Calculated properties

Calculations on a Si dangling bond (backed by three Si, a centre of the Pb family) near the interface of Si2N2O/Si(001) interface (0.8 Å into the Si from interface 1, total charge +1, reaction: Si-H → bare Si + H in a nearby bond) with HSE06 + transition-state theory with a kT/h prefactor (remark: one path at one site in one model; this method missed its lab check) yield a log10 of the zero-point-corrected reverse rate per second (at 125 °C) of 2.6 and a log10 of the zero-point-corrected reverse rate per second (at 400 °C) of 7.1. Calculations on a near-interface N dangling bond back-bonded to three Ga for SiO2 on polar GaN faces (0.8 Å into the GaN from interface 2, the N face, (000-1), of GaN against SiO2, total charge 0, reaction: N• + H2 → N-H + H) with HSE06 + transition-state theory with a kT/h prefactor (remark: one path at one site in one model; not checked against measurements) yield a log10 of the zero-point-corrected reverse rate per second (at 125 °C) of 3.9 and a log10 of the zero-point-corrected reverse rate per second (at 400 °C) of 7.8. With HISS + transition-state theory with a kT/h prefactor, we obtain for an interface-adjacent O vacancy for o-Hf0.5Zr0.5O2(100) on a-SiO2 (5.0 Å into the amorphous SiO2 from interface 1, total charge 0, reaction: Si-Si + a free H atom → Si• + H-Si, or a bridge of H) (remark: one path at one site in one model; may include a change elsewhere in the stack; not checked against measurements) a log10 of the zero-point-corrected reverse rate per second (at 125 °C) of -2.3 and a log10 of the zero-point-corrected reverse rate per second (at 400 °C) of 4.2. Calculations on a Si dangling bond (backed by two Si and one Ge, a model of the Pb1 centre) near the interface of SiO2 on biaxially strained Si0.75Ge0.25(001) (in-plane lattice constant of Si) (1.0 Å into the Si0.75Ge0.25 from interface 1, total charge 0, reaction: Si-H + HF → Si-F + H2) with HISS + transition-state theory with a kT/h prefactor (remark: one path at one site in one model; the products have a lower arrangement; not checked against measurements) yield a log10 of the zero-point-corrected reverse rate per second (at 125 °C) of -8.3 and a log10 of the zero-point-corrected reverse rate per second (at 400 °C) of 0.6. Calculations on a regular Si-O bond near the interface of amorphous La2O3 on amorphous SiO2 (2.7 Å into the amorphous SiO2 from interface 1, total charge 0, reaction: Si-O + H2O → Si-OH + H-O) with r2SCAN+rVV10 + transition-state theory with a kT/h prefactor (remark: one path at one site in one model; more than one step, with one saddle converged; not checked against measurements) yield a log10 of the zero-point-corrected reverse rate per second (at 125 °C) of -8.4 and a log10 of the zero-point-corrected reverse rate per second (at 400 °C) of 0.5. With HSE06 + transition-state theory with a kT/h prefactor, we obtain for oxygen vacancy near the a-HfO2/a-In2O3 interface (1.6 Å into the amorphous In2O3 from interface 2, total charge 0, reaction: the O vacancy + H2 → 2 H on its cations) (remark: one path at one site in one model; may include a change elsewhere in the stack; not checked against measurements) a log10 of the zero-point-corrected reverse rate per second (at 125 °C) of 3.1 and a log10 of the zero-point-corrected reverse rate per second (at 400 °C) of 7.3. With r2SCAN + transition-state theory with a kT/h prefactor, we obtain for a Si DB backed by three Si atoms near the Si(001)/Al2O3 interface (0.9 Å into the Si from interface 1, the upper (001) face of Si against Al2O3, total charge 0, reaction: Si• + HF → Si-F + H) (remark: one path at one site in one model; the released atom ends up bonded, not free; more than one step, with one saddle converged; not checked against measurements) a log10 of the zero-point-corrected reverse rate per second (at 125 °C) of 8.4 and a log10 of the zero-point-corrected reverse rate per second (at 400 °C) of 10.5. With HSE06 + transition-state theory with a kT/h prefactor, we obtain for a Si dangling bond (backed by two Ge and one O) near the interface of HfO2/SiO2 on Si0.75Ge0.25(001) strained to Si (0.4 Å into the Si0.75Ge0.25 from interface 4, the lower (001) face of Si0.75Ge0.25 against SiO2, total charge -1, reaction: Si-H → bare Si + H in a nearby bond) (remark: one path at one site in one model; the bonds that change differ from those named; this method missed its lab check) a log10 of the zero-point-corrected reverse rate per second (at 125 °C) of 6.1 and a log10 of the zero-point-corrected reverse rate per second (at 400 °C) of 9.1. Calculations on host O atom near the interface of a-SiO2 on a-InGaZnO4 (model 2) (1.7 Å into the amorphous SiO2 from interface 1, total charge +1, reaction: O-H → H on another O, sought towards the channel's middle) with r2SCAN + transition-state theory with a kT/h prefactor (remark: one path at one site in one model; not checked against measurements) yield a log10 of the zero-point-corrected reverse rate per second (at 125 °C) of -0.5 and a log10 of the zero-point-corrected reverse rate per second (at 400 °C) of 5.2. Calculations on a Ge DB backed by three Ge atoms near the Ge(001)/Al2O3 interface (0.7 Å into the Ge from interface 1, the upper (001) face of Ge against Al2O3, total charge 0, reaction: Ge• + H2O → Ge-OH + H) with HSE06 + transition-state theory with a kT/h prefactor (remark: one path at one site in one model; the released atom ends up bonded, not free; not checked against measurements) yield a log10 of the zero-point-corrected reverse rate per second (at 125 °C) of 4.3 and a log10 of the zero-point-corrected reverse rate per second (at 400 °C) of 8.0. With HSE06 + transition-state theory with a kT/h prefactor, we obtain for oxygen vacancy near the a-Al2O3/a-InGaZnO4 interface (1.6 Å into the amorphous InGaZnO4 from interface 2, total charge +2, reaction: H in the O vacancy + H on a nearby anion → the vacancy + H2) (remark: one path at one site in one model; the products have a lower arrangement; not checked against measurements) a log10 of the zero-point-corrected reverse rate per second (at 125 °C) of 10.6 and a log10 of the zero-point-corrected reverse rate per second (at 400 °C) of 11.8. With r2SCAN+rVV10 + transition-state theory with a kT/h prefactor, we obtain for a Si dangling bond back-bonded to three O atoms near the Si(001)/SiO2 interface, model 3 (3.6 Å into the amorphous SiO2 from interface 2, total charge 0, reaction: Si• + NH3 → Si-NH2 + H) (remark: one path at one site in one model; the bonds that change differ from those named; the products have a lower arrangement; not checked against measurements) a log10 of the zero-point-corrected reverse rate per second (at 125 °C) of 9.5 and a log10 of the zero-point-corrected reverse rate per second (at 400 °C) of 11.1.